Simulation summary

When TaVSi2AsP (space group P4mm) is calculated with r²SCAN, the V/N is 14.7 Å^3/atom. When BaMgS2 (space group Pnma) is calculated with PBEsol, the E_form is -1.80 eV atom⁻¹. We ran optB88-vdW+U on Ba2UMnO6 (space group Fm-3m) and found that its highest spin magnetic moment among all atomic sites is 4.140 Bohr magnetons. We ran r²SCAN+SOC on the ordered W0.75Mo0.25C (11-20) surface (space group P-6m2) (7.2-Å-thick slab) and found that its theoretical energy gap is 0.00 eV. When TiMnCo2 (space group P4/mmm) is calculated with LDA (VWN), the density of states N(E) averaged over approximately E_F ± 0.4 eV is 0.715 states/eV per atom, the spin polarisation in the vicinity of the Fermi level is -0.23 % and the highest spin magnetic moment among all atomic sites is 2.990 Bohr magnetons. When In2GaAl2N5 (space group F222) is calculated with HSE06, the theoretical energy gap is 2.12 eV. When Co3NiAg2Al15 (space group Cm) is calculated with r²SCAN, the density of states N(E) averaged over approximately E_F ± 0.4 eV is 0.371 states/eV per atom, the spin polarisation in the vicinity of the Fermi level is -14.82 % and the highest spin magnetic moment among all atomic sites is 1.008 Bohr magnetons. We ran HSE06 on PtCu3Al4 (space group Im-3m) and found that its density of states N(E) averaged over approximately E_F ± 0.4 eV is 0.174 states/eV per atom. We ran LDA on a sheet of ScInSnF6 (space group P3) (1L nanosheet) (remark: doubtful) and found that its ionization potential is 8.11 eV. We ran PBEsol on Si substituting for Ga in Ca5GaGe2 (space group I4/mcm) (1 in 4) and found that its energy of substitution is -0.32 eV. When a neutral Cd vacancy defect in CsRbCdHgSb2 (space group P3m1) (24-atom host supercell, chemical potentials taken from the elemental phases) is calculated with vdW-DF-cx (remark: doubtful: it includes the strain energy of another functional's geometry), the formation energy E_f is 1.40 eV. When a neutral Zr vacancy defect in SnZr2MoS8 (space group C2/m) (24-atom host supercell, chemical potentials taken from the elemental phases) is calculated with BLYP, the formation energy E_f is 6.98 eV. When a neutral La interstitial in La8As5S3 (space group R-3m) (32-atom cell) is calculated with optB88-vdW, the density of states N(E) averaged over approximately E_F ± 0.4 eV is 0.390 states/eV per atom. When a neutral Se vacancy defect (site 1 of 3) in ordered GeS0.25Se0.75 (space group P21/m) (32-atom host supercell, chemical potentials taken from the elemental phases) is calculated with rVV10, the formation energy E_f is 2.21 eV. We ran PBEsol on Ta4Ni3PtSi4 (space group P-43m) and found that its V/N is 15.4 Å^3/atom. We ran TPSSh on Cu2ZnSiS3Te (space group Cc) and found that its theoretical energy gap is 0.94 eV. When the (001) surface of TaMoB (space group Cmcm) (4.7 Å film) is calculated with r²SCAN, the mean nearest-neighbour (NN) spacing is 2.145 Å, the distance between the top and bottom atomic planes of the slab is 3.042 Å and the minimum distance between any two atoms is 1.779 Å. When a (11-20) film of barium hexafluorotitanate (~7 Å thick, outermost F replaced by Br) is calculated with HSE06, the ionization potential is 8.03 eV. We ran r²SCAN on Lu substituting for Gd in RbGd2CuS4 (space group Cmcm) (25% Lu) and found that its net spin magnetisation per cell is 21 Bohr magnetons and its highest spin magnetic moment among all atomic sites is 6.989 Bohr magnetons. We ran MS0 on the NiCuAl4 (10-10) surface (space group P-3m1) (9.8-Å-thick slab) and found that its density of states N(E) averaged over approximately E_F ± 0.2 eV is 0.395 states/eV per atom. We ran r²SCAN on the Mg2ScZn (100) surface (space group I4/mmm) (6.8-Å-thick slab) and found that its electron work function is 3.72 eV. We ran HSE06 on CdInGaSe2Te2 (space group C2) and found that its electron effective mass is 0.16 m_0. We ran vdW-DF-cx on LaIrPtSi2 (space group P4/nmm) (remark: doubtful: it includes the strain energy of another functional's geometry) and found that its E_form is -1.10 eV atom⁻¹. We ran HSE06 on the ScAgTe2 (001) surface (space group P-421m) (4.6-Å-thick slab) and found that its mean nearest-neighbour (NN) spacing is 2.859 Å, its distance between the top and bottom atomic planes of the slab is 2.959 Å and its minimum distance between any two atoms is 2.859 Å. When Sc2ZrN3 (space group P-3m1) is calculated with MS1, the theoretical energy gap is 0.00 eV. When a neutral I vacancy defect in Cs2TeI4 (space group I4/mmm) (28-site supercell) is calculated with LDA, the net spin magnetisation per cell is 1 Bohr magnetons and the highest spin magnetic moment among all atomic sites is 0.647 Bohr magnetons. We ran HSE06 on Y3PAs2 (space group Immm) and found that its density of states N(E) averaged over approximately E_F ± 0.4 eV is 0.064 states/eV per atom. When the SrScAgSeTe2 (110) surface (space group Cmcm) (8.1-Å-thick slab) is calculated with vdW-DF3-opt2, the E_vac − E_CBM is 3.83 eV. We ran PBEsol on substitutional Ni on the Cu site (site 2 of 2) in KCu2NbSe4 (space group Pm) (1 in every 8 substituted) and found that its net spin magnetisation per cell is 1 Bohr magnetons and its highest spin magnetic moment among all atomic sites is 0.535 Bohr magnetons. When substitutional Sn on the Nb site (site 1 of 3) in Nb6CN5 (space group P-6m2) (1 in every 24 substituted) is calculated with HSE06, the density of states N(E) averaged over approximately E_F ± 0.4 eV is 0.246 states/eV per atom. When Mn2FeNiGe2 (space group Amm2) is calculated with PBEsol+DMFT, the theoretical energy gap is 0.00 eV. When Sb substituting for Te in CsAcTe2 (space group R-3m) (25% Sb) is calculated with r²SCAN (remark: doubtful), the highest spin magnetic moment among all atomic sites is 0.650 Bohr magnetons.